Computed values

SCAN predicts that KTl$_{3}$Br$_{4}$ (space group #221) (remark: doubtful: it includes the strain energy of another functional's geometry) has an enthalpy of mixing ΔH$_{mix}$ from the Fm$\bar{3}$m end members KBr and TlBr of -2.609 meV atom⁻¹.